Simulation summary

Ti₂CO in R3̄m / GGA-PBEsol / N(E) within ~0.2 eV of EF: 0.411 states/eV per atom / mean carrier speed at the Fermi energy: 4.903 10⁵ m/s / Voigt–Reuss–Hill shear modulus: 147.0 GPa / Young's modulus (Voigt–Reuss–Hill average): 366.7 GPa / C11: 442.9 GPa / C12: 146.6 GPa
VLu₂PO₈ in I4̄m2 / GGA-PBEsol / directional harmonic mean hole mass ⟨1/mh*⟩⁻¹: 8.201 m0 / Voigt–Reuss–Hill shear modulus: 61.77 GPa / Young's modulus (Voigt–Reuss–Hill average): 162.9 GPa / Γ-point frequency of the computational cell's topmost phonon branch: 1012 cm-1 / mixing enthalpy with respect to I41/amd LuPO₄ and I41/amd LuVO₄: 6.099 meV/atom / ν (Hill average): 0.319
β-Sn in I4₁/amd, under 2 GPa / PW91 / N(E) within ~0.2 eV of EF: 0.484 states/eV per atom / mean carrier speed at the Fermi energy: 12.67 10⁵ m/s / orientationally averaged unscreened plasma frequency: 9.058 eV / in-plane Drude plasma frequency: 9.368 eV / Drude plasma energy ħω_p along the c axis: 8.402 eV / directionally averaged resistivity–mean free path product: 8.357 10⁻¹⁶ Ω m²
rubidium palladium carbide (Rb₂PdC₂) in P3̄m1 / GGA-PBEsol / long-wavelength index of refraction (isotropic average): 2.329